Mn2ZnC [R-3m], Ge substituting for C, 1 in 7
functional: DFT (PBEsol)
remark: doubtful
total magnetic moment per cell: 27.19 Bohr magnetons

AlYCO(11-20) surface [R-3m], 6.9 Å thick film
functional: r2SCAN+D3(BJ)-ATM
ionisation energy: 3.50 eV